Relaxed structures from a DFT study of an ordered monolayer of the thiol C11H24OS (R-SH → RS* + H*, R = 11-hydroxyundecyl, H* on a surface anion) on bare wurtzite ZnO(10-10)

They can include metastable forms, forms that only their symmetry keeps from distorting, and reference structures, such as a clean host or a free molecule. Many lattices were held, and may come from another functional. Learned potentials proposed many of the starting structures, and made any amorphous part.

A slab (22 C, 48 H, 26 O, 2 S and 24 Zn atoms), relaxed in rev-vdW-DF2 with the first 24 atoms held:
122
Lattice="-6.4513 5.1962 0 -3.2257 -5.1962 0 0 0 48" pbc="T T F"
O -4.84 -3.225 1
O -8.066 1.972 1
O -4.84 1.972 1
Zn -8.07 0.163 1.344
Zn -4.844 0.163 1.344
Zn -1.618 0.163 1.344
Zn -3.227 -2.618 1.815
Zn -6.453 2.578 1.815
Zn -3.227 2.578 1.815
O -6.457 -0.655 1.964
O -3.231 -0.655 1.964
O -6.457 4.541 1.964
O -3.223 -3.256 3.765
O -6.449 1.941 3.765
O -3.223 1.941 3.765
Zn -6.452 -0.017 3.878
Zn -3.227 -0.017 3.878
Zn -6.452 5.179 3.878
Zn -4.836 -2.64 4.675
Zn -8.061 2.556 4.675
Zn -4.836 2.556 4.675
O -8.065 -0.666 4.758
O -4.839 -0.666 4.758
O -1.613 -0.666 4.758
O -4.856 -3.254 6.565
Zn -4.842 -0.008 6.64
Zn -1.619 -0.033 6.642
O -8.048 1.925 6.588
O -4.83 1.973 6.627
Zn -8.07 -0.062 6.659
Zn -3.234 -2.658 7.519
O -3.235 -0.661 7.609
O -6.432 -0.632 7.628
Zn -6.463 2.511 7.635
Zn -3.197 2.57 7.603
O -6.478 4.499 7.583
O -3.272 -3.28 9.361
Zn -3.247 -0.003 9.44
Zn -6.383 5.137 9.449
Zn -6.543 -0.053 9.531
O -3.129 1.945 9.484
O -6.478 1.947 9.577
O -8.101 -0.683 10.433
O -1.633 -0.722 10.449
O -4.838 -0.713 10.493
Zn -8.151 2.378 10.528
Zn -4.802 2.594 10.536
Zn -4.785 -2.779 10.642
H -1.599 -0.356 11.36
H -4.852 -0.232 11.361
S -3.103 -3.345 12.327
S -4.04 1.682 12.48
H -3.557 -1.075 13.104
H -5.038 3.812 13.108
H -1.049 -1.247 13.26
H -5.811 -1.166 13.444
C -3.085 -1.968 13.542
C -4.476 3.04 13.657
C -1.706 -1.603 14.078
C -6.44 -1.563 14.262
H -3.725 -2.302 14.373
H -5.131 2.62 14.437
H -7.662 2.7 14.501
H -5.857 -2.375 14.737
H -2.38 0.353 14.683
H -7.229 0.38 14.784
H -3.115 -4.821 14.939
C -1.851 -0.506 15.14
H -4.736 0.439 15.095
C -6.694 -0.452 15.279
C -0.538 -0.021 15.743
H -2.509 -0.876 15.949
C -5.396 0.064 15.899
H -7.364 -0.82 16.078
H -6.444 4.319 16.187
H -4.553 -3.303 16.372
H -4.856 -0.784 16.365
H -6.164 1.998 16.493
H -2.045 -3.204 16.629
C -3.983 -4.145 16.812
H -3.661 2.075 16.754
C -5.609 1.154 16.947
C -2.694 -3.609 17.428
H -1.403 0.643 17.613
C -4.31 1.675 17.556
H -6.261 0.768 17.754
H -8.578 0.748 17.877
H -3.477 -1.686 18.037
H -3.75 0.828 17.999
H -5.08 3.601 18.17
H -7.423 3.568 18.323
H -5.809 -1.529 18.448
C -2.926 -2.534 18.489
C -4.531 2.75 18.619
C -1.634 -2.019 19.119
C -6.463 -1.933 19.244
H -3.584 -2.934 19.283
H -5.196 2.354 19.409
H -7.547 2.329 19.581
H -5.901 -2.786 19.676
H -2.433 -0.104 19.725
H -9.6 0.009 19.939
H -7.258 -0.025 19.883
H -4.745 0.064 20.06
C -1.857 -0.937 20.174
C -6.678 -0.862 20.315
C -0.553 -0.394 20.753
C -5.369 -0.325 20.888
H -2.484 -1.348 20.986
H -7.305 -1.26 21.134
H -6.429 3.985 21.222
H -4.613 -3.682 21.346
H -4.789 -1.144 21.352
H -6.198 1.588 21.489
H -3.832 1.669 21.648
C -3.993 -4.495 21.781
C -5.571 0.78 21.915
O -2.702 -3.98 22.159
O -4.326 1.307 22.408
H -1.309 0.307 22.662
H -6.101 0.397 22.801
H -2.812 -3.4 22.934

A slab (11 C, 24 H, 17 O, 1 S and 16 Zn atoms), relaxed in rev-vdW-DF2 with the first 16 atoms held:
69
Lattice="6.4513 0 0 0 5.1962 0 0 0 48" pbc="T T F"
O 1.611 1.972 1
O 4.837 1.972 1
Zn 1.607 0.163 1.344
Zn 4.833 0.163 1.344
Zn 3.224 2.578 1.815
Zn 6.45 2.578 1.815
O 3.22 4.541 1.964
O 6.446 4.541 1.964
O 0.003 1.941 3.765
O 3.228 1.941 3.765
Zn 3.225 5.179 3.878
Zn 6.45 5.179 3.878
Zn 1.616 2.556 4.675
Zn 4.841 2.556 4.675
O 1.612 4.53 4.758
O 4.838 4.53 4.758
O 1.563 1.939 6.591
O 4.901 1.947 6.596
Zn 1.582 5.153 6.651
Zn 4.868 5.163 6.657
Zn 3.229 2.538 7.465
O 3.23 4.519 7.538
Zn 0.011 2.539 7.687
O 6.446 4.537 7.677
O 3.225 1.888 9.3
Zn 3.102 5.121 9.41
Zn 0.117 5.145 9.577
O 0.027 1.952 9.656
O 4.815 4.49 10.411
Zn 4.752 2.416 10.467
Zn 1.765 2.57 10.545
O 1.654 4.493 10.503
H 4.703 4.858 11.314
S 3.35 1.863 12.291
H 5.762 3.573 12.771
H 3.302 4.182 13.019
C 3.719 3.252 13.439
C 5.215 3.38 13.717
H 1.058 4.975 13.953
H 5.605 2.415 14.09
H 5.087 0.243 14.363
H 3.175 3.042 14.376
C 5.539 4.492 14.715
C 0.591 4.679 14.914
H 1.044 3.705 15.187
H 2.926 0.955 15.293
H 0.501 1.493 15.71
H 5.06 4.268 15.687
C 0.929 0.512 15.992
C 2.427 0.669 16.239
H 2.854 4.882 16.521
H 4.719 2.203 16.608
H 0.434 0.229 16.941
H 2.284 2.66 17.082
C 2.748 1.686 17.332
C 4.244 1.886 17.557
H 4.708 0.914 17.811
H 0.073 3.406 17.867
H 2.274 1.362 18.279
H 4.072 3.867 18.406
C 4.564 2.906 18.65
C 6.067 3.119 18.832
H 0.102 2.174 19.132
H 5.966 5.157 19.547
H 4.108 2.577 19.604
C 6.395 4.184 19.861
O 1.379 4.277 19.969
H 1.601 5.021 20.557
H 5.948 3.921 20.84

A slab (11 C, 24 H, 17 O, 1 S and 16 Zn atoms), relaxed in rev-vdW-DF2 with the first 16 atoms held:
69
Lattice="6.4513 0 0 0 5.1962 0 0 0 48" pbc="T T F"
O 1.611 1.972 1
O 4.837 1.972 1
Zn 1.607 0.163 1.344
Zn 4.833 0.163 1.344
Zn 3.224 2.578 1.815
Zn 6.45 2.578 1.815
O 3.22 4.541 1.964
O 6.446 4.541 1.964
O 0.003 1.941 3.765
O 3.228 1.941 3.765
Zn 3.225 5.179 3.878
Zn 6.45 5.179 3.878
Zn 1.616 2.556 4.675
Zn 4.841 2.556 4.675
O 1.612 4.53 4.758
O 4.838 4.53 4.758
O 1.62 1.935 6.582
O 4.841 1.945 6.604
Zn 1.617 5.148 6.656
Zn 4.841 5.153 6.656
Zn 0.025 2.542 7.561
Zn 3.211 2.545 7.569
O 0.007 4.529 7.609
O 3.226 4.533 7.616
O 0.046 1.919 9.467
O 3.196 1.928 9.479
Zn 3.284 5.147 9.521
Zn 6.404 5.139 9.513
Zn 4.853 2.676 10.139
O 1.621 4.435 10.41
O 4.845 4.525 10.47
Zn 1.618 2.444 10.645
H 1.597 4.93 11.303
S 1.459 1.346 12.595
H 3.859 1.89 12.667
H 3.885 4.637 12.776
C 3.146 1.385 13.345
C 3.65 5.187 13.706
H 5.745 3.34 14.033
H 5.677 0.648 14.093
H 3.066 2.016 14.245
H 2.844 4.63 14.22
C 4.892 0.056 14.598
C 5.456 3.878 14.958
H 1.029 2.014 15.406
H 4.667 3.267 15.439
H 1.015 4.538 15.393
H 4.645 0.604 15.528
C 0.214 3.958 15.89
C 0.755 2.591 16.309
H 2.806 0.763 16.743
H 6.4 2.014 16.802
H 2.75 3.29 16.777
H 6.395 4.534 16.796
C 1.952 2.686 17.254
C 2.525 1.327 17.653
H 4.557 4.689 18.044
H 1.736 0.721 18.14
H 4.522 2.037 18.093
H 1.65 3.241 18.162
C 3.736 1.428 18.58
C 4.314 0.064 18.959
H 6.321 0.795 19.276
H 3.459 1.985 19.496
H 3.561 4.663 19.505
C 5.568 0.179 19.804
O 6.076 4.044 20.037
H 0.448 4.115 20.554
H 5.341 0.682 20.765

A slab (11 C, 24 H, 17 O, 1 S and 16 Zn atoms), relaxed in rev-vdW-DF2 with the first 16 atoms held:
69
Lattice="-3.2257 5.1962 0 -3.2257 -5.1962 0 0 0 48" pbc="T T F"
O -4.84 1.972 1
O -1.615 1.972 1
Zn -4.844 0.163 1.344
Zn -1.618 0.163 1.344
Zn -3.227 -2.618 1.815
Zn -3.227 2.578 1.815
O -3.231 -0.655 1.964
O -3.231 4.541 1.964
O -3.223 -3.255 3.765
O -3.223 1.941 3.765
Zn -3.227 -0.017 3.878
Zn -3.227 5.179 3.878
Zn -4.836 2.556 4.675
Zn -1.61 2.556 4.675
O -4.839 -0.666 4.758
O -1.613 -0.666 4.758
Zn -4.852 -0.021 6.648
O -1.637 1.935 6.59
O -4.812 1.958 6.597
Zn -1.604 -0.047 6.655
Zn -3.232 -2.607 7.497
O -3.241 -0.613 7.627
O -3.213 4.486 7.586
Zn -3.216 2.502 7.657
O -3.226 -3.296 9.314
Zn -0.093 -0.068 9.448
Zn -3.146 -0.031 9.528
O -3.206 1.965 9.645
Zn -4.718 -2.777 10.547
Zn -1.713 -2.605 10.473
O -4.857 -0.705 10.46
O -1.602 -0.676 10.458
H -4.931 -0.305 11.353
S -3.161 -3.266 12.295
H -3.138 -0.891 12.848
H -4.011 3.64 12.9
C -2.862 -1.813 13.386
C -1.397 -1.745 13.804
H -4.308 2.473 14.213
H -3.522 -1.923 14.262
H -5.518 -0.331 14.273
H -1.465 0.328 14.42
C -1.126 -0.644 14.829
C -6.097 -0.544 15.192
H -2.518 3.67 15.567
H -1.722 -0.829 15.744
H -3.725 0.827 15.695
H -2.921 -3.683 15.855
C -5.8 0.531 16.235
C -4.322 0.626 16.606
H -3.975 -0.358 16.981
H -3.17 -4.863 17.147
H -1.949 1.986 17.134
H -4.365 2.684 17.273
C -4.029 1.7 17.653
C -2.554 1.786 18.04
H -2.212 0.803 18.422
H -3.419 -2.032 18.517
H -4.636 1.508 18.558
H -2.629 3.84 18.712
C -2.267 2.863 19.087
C -4.006 -2.229 19.433
H -3.641 -3.193 19.834
H -4.063 -0.157 20.048
H -2.86 2.659 19.999
C -3.712 -1.133 20.438
O -2.288 -1.099 20.664
H -2.087 -0.358 21.263
H -4.25 -1.329 21.387
